Computed values

crystal & case & method & remark & result \\
\hline
elementary step MoBr4* → MoBr3* + Br* on Si-covered Mo(110) with 10.7 preadsorbed Si atoms per nm² & simulation cell of 1.12 nm² in the surface plane & harmonic transition-state theory on optB88-vdW//rev-vdW-DF2 & the same calculation in rev-vdW-DF2 missed its lab check on clean surfaces' barriers; no saddle was found on the path; may be too fast, as any rise to the separated fragments isn't counted & log10 of the forward rate constant in s⁻¹ at 200 °C 11.8; log10 of the forward rate constant in s⁻¹ at 300 °C 12.0; log10 of the forward rate constant in s⁻¹ at 400 °C 12.2; log₁₀ of the surface reaction probability per collision from the gas phase at 300 °C 0.0 \\
cubic In2O3 & osmium incorporated on the indium sublattice (Os_In), charge +1, spin 1, on the In site with 6 O at a mean 2.18 Å, about Ci symmetry, nucleus: In with 6 O at 2.11 to 2.22 Å, 3.83 Å from the atom with the most spin, mean of 2 alike & r2SCAN on HSE06 geometries & - & ¹¹⁵In nuclear quadrupole coupling constant -134 MHz; Voronoi spin population of the atom 0.004 electrons \\
gas-phase formation of W(NH2)2Cl4 and HCl from W(NH2)Cl5 and NH3 by protonolysis & - & ωB97X-D3(BJ) & - & ΔrS(298 K, 1 bar) -16.2 J/(mol K); zero-point energy correction to the reaction enthalpy -4.8 kJ mol⁻¹ \\
bare W(110) & band of the bend of CH bonded to two C and W (the 6th highest in wavenumber of 7 such; one mode per cell) at the reacting site after the step aniline → NHPh* + H* (aniline dissociates at a bond to H), 1.1 nm² cell & DFT (PBEsol) & not checked against measurements; the product may have lower forms & per-cell infrared absorption intensity for light polarized normal to the surface 3.5 km/mol \\
Si on Ga's site with added H near the interface of Al2O3 on GaN(0001) & 3.5 Å deep in GaN, interface 1, Ga-face (0001) GaN/Al2O3 & TASK & one site in one model; one charge is only metastable; the passivant doesn't stay bonded at the defect; its depth differs with its charge; the same calculation in HSE06 missed its lab check & ε(+2/+1) − E_VBM, GaN 3.60 eV \\
Ta2O5 glass & reaction Ta-O + HCl → Ta-Cl + H-O of one molecule with one Ta-O bond, one bond chosen for a low-lying TS, d(Ta–O) = 2.01 Å, ∠Ta–O–Ta = 100° and 141° from this bond, 5 O on the attacked Ta, 3 Ta on the leaving O & PBE0-D3(BJ) on r2SCAN+rVV10 geometries & a learned potential made the glass; the attacked bond doesn't fully break & calculated Eg (Γ point, TS) 5.35 eV; calculated Eg (supercell, Γ, product state) 5.14 eV \\
4H-SiC & magnesium-chlorine pair (Mg_Si–Cl_C), most stable geometry for each charge state & HSE06 hybrid DFT & not checked against measurements & lowest eigenvalue of the elastic dipole tensor in charge state -1, with the Fermi level at the VBM (positive for lattice expansion) 19.5 eV; intermediate principal double-force moment of the defect (elastic dipole, positive = expansive), charge -1, Fermi level at the top of the valence band 27.7 eV; largest principal elastic dipole component, q = -1, Fermi level referenced to and set at the VBM (positive sign for lattice dilation) 30.4 eV \\
HNMe2 adsorbed on Cu(100), with half a layer of Cl in fourfold hollows (c(2×2)) & not dissociated, surface concentration 0.99E14 cm-2 & r2SCAN+rVV10 & - & E_def(surface) 0.00 eV; E_def(adsorbate) 0.00 eV; interaction energy of the deformed adsorbate and surface -0.32 eV; nonlocal dispersion component of E_ads -0.21 eV \\
Si(100)-(2×1), with one H on each dimer atom & reaction Si-H* + InCp → Si-In* + CpH (ligand exchange on a hydrogen-ended surface), 1.18 nm² cell & r2SCAN+rVV10 & - & zero-point vibrational energy (ZPVE) correction to the barrier from the adsorbed state -0.07 eV; ΔE_ZPE of the TS, referenced to infinitely separated reactants -0.07 eV; zero-point energy correction to the adsorption energy before reaction 0.00 eV; ZPE(separated products) − ZPE(separated reactants) 0.06 eV \\
F-43m InSb containing 2.3×10²⁰ cm⁻³ of Sn_In defects (1.56% of In sites) & without spin-orbit coupling, r2SCAN+rVV10 cell size and shape kept as before doping, periodically spaced neutral dopants & LAK on r2SCAN geometries & not checked against measurements & Fermi level position above the conduction band edge of the undoped host in the rigid-band approximation (RBA) at the same electron count 0.763 eV; DOS at the Fermi level in the rigid-band approximation (undoped host, same electron density) 1.9e+21 per eV per cm³ \\
gaseous TiCl4(PH3) & name: tetrachloro(phosphine)titanium & G0W0@ωB97X-D3(BJ)//ωB97X-D3(BJ) & not checked against measurements & binding energy of the occupied level numbered 7 from the HOMO, degenerate sets counted once 14.0 eV; binding energy of the occupied level numbered 8 from the HOMO, degenerate sets counted once 15.2 eV; binding energy of the occupied level numbered 9 from the HOMO, degenerate sets counted once 22.2 eV; binding energy of the occupied level numbered 10 from the HOMO, degenerate sets counted once 24.6 eV; binding energy of the occupied level numbered 11 from the HOMO, degenerate sets counted once 25.0 eV \\
tetragonal TiBaO3 & manganese incorporated on the barium sublattice (Mn_Ba) & HSE06 hybrid DFT & the perfect host is probably unstable at 0 K; less sure for a partly filled d or f shell; the host's gap is unsure; this method missed its lab check & (0/+) defect level above the top of the valence band 2.23 eV; (0/+) defect level below the bottom of the conduction band 1.12 eV \\
Al(CH3)3 adsorbed on Al/Sc-terminated Al3Sc(111) precovered with 5.2 I per nm² & 1.16 nm² cell & r2SCAN+rVV10//rev-vdW-DF2 & the same calculation in rev-vdW-DF2 missed its lab check on clean surfaces; it binds differently on the clean surface & coverage-induced change in adsorption energy from the clean surface (positive if weaker) 0.50 eV \\
titanium adatom on silver (110) & - & transition-state theory on RPBE with r2SCAN+rVV10's prefactor & the same calculation in r2SCAN+rVV10 missed its lab check on barriers; the adatom is metastable, as it's lower once it enters or rearranges the surface; the prefactor is assumed, and may be tenfold off & surface exchange rate per path for the adatom at 25 °C 4.6e+10 s⁻¹; surface exchange rate per path for the adatom at 100 °C 1.2e+11 s⁻¹ \\
gas-phase formation of Ta(OH)3Br2 and HBr from Ta(OH)2Br3 and H2O by protonolysis & - & r2SCAN-D4//ωB97X-D3(BJ) & the same calculation in ωB97M-V missed its lab check on activation energies; a lower saddle may exist & ΔHTS (298 K, singlet, step 1 of 2, vs. separated reactants) -14.3 kJ mol⁻¹ \\
oxygen vacancy near the Al2O3/In0.5Ga0.5As(110) interface & 2.3 Å into the amorphous Al2O3 from interface 1, the upper (110) face of In0.5Ga0.5As against Al2O3, total charge +1, reaction: H in the O vacancy → the vacancy + H on a nearby anion & HSE06 hybrid DFT & one path at one site in one model; not checked against measurements & forward activation energy 2.10 eV; barrier height for the reverse reaction 1.00 eV; reaction energy, ΔE 1.10 eV \\